PBEsol predicts that Zn2SSe [P-4m2] has a lowest ω$_{opt}$(Γ) (< 0 if imaginary) of 69.52 1/cm.

PBEsol gives HfMo$_{2}$TiO$_{8}$ [Pm] (P = 8 GPa) a density of states N(E) averaged over approximately E$_{F}$ ± 0.4 eV of 0.366 states/eV per atom.

SevenNet-l3i5 (machine-learned potential) predicts that CsAlSiO4 [P63] (remark: without LO-TO splitting) has a highest phonon wavenumber at q = 0 (without LO–TO splitting) of 1050 1/cm.

PBE predicts that AlN (P = 12 GPa) has an electron effective mass m* of 0.32 mₑ.

PBE+D3(BJ) predicts that Sb$_{2}$Sr$_{2}$CdFe$_{2}$O$_{8}$ [I4/mmm] (remark: doubtful: the average over energy may be far from the value at the Fermi level itself, and can even change the other way) has a density of states N(E) averaged over approximately E$_{F}$ ± 0.4 eV of 0.329 states/eV per atom and a spin polarization near the Fermi level of -53.68 %.

SevenNet-l3i5 (machine-learned potential) gives Ag3CuNi2Sn2 [P-4m2] (remark: doubtful: it relaxed to a cell whose proportions differ from the given one's by over 8%) a C$_{44}$ of 27.62 GPa, a Poisson's ratio (Voigt–Reuss–Hill average) of 0.413, a longitudinal wave velocity of the polycrystalline aggregate of 3.902 km s⁻¹, a transverse wave speed c$_{T}$ in a polycrystalline solid of 1.500 km s⁻¹ and a Θ$_{D}$ (elastic) of 200.0 K.

PBE gives TiVO$_{4}$ [Cmmm] ([010] axis strained uniaxially by -1%) a total magnetic moment per atom of 0.17 μB per atom.

r²SCAN predicts that HfAu$_{2}$ [I4/mmm] has an atomic volume of 18.3 Å^3/atom.